crystal; space group; system; theory; remark; ΔE_sub [eV]
ZrRhNiIn; F-43m; Cd substituting for In, 1 in 8; optB86b-vdW; doubtful: it includes the strain energy of another functional's geometry; 0.51
orthorhombic TaLaN2O; Fmm2; arsenic dopant on a nitrogen site (As(N)) (6-fold site), 1 out of 16; DFT-r2SCAN; -; 3.81